Calculations on amorphous TiN with one Ti atom replaced by Au (mean over sites) with RPBE on r²SCAN geometries (remark: not checked against measurements; a learned potential made the glass; some hops differ from the host atom's; some hops don't start from their lowest state; only 2 sites gave a value; sites were chosen for an easy hop of the host's atom) yield an impurity–vacancy binding energy with a neighboring V_Ti (positive values mean attraction) of -0.08 eV.